an O vacancy near the interface of Si4O5N2 on Si(001), 0.8 Å into the amorphous Si4O5N2 from interface 1, total charge 0, reaction: among the atoms of Si-Si + HF, a step that breaks F-H and forms Si-F and Si-H by r²SCAN (remark: one path at one site in one model; an end point may not be fully relaxed; may include a change elsewhere in the stack; the path dips below its end; the products have a lower arrangement; not checked against measurements) => final-state energy relative to the isolated neutral site and gas-phase HF -2.71 eV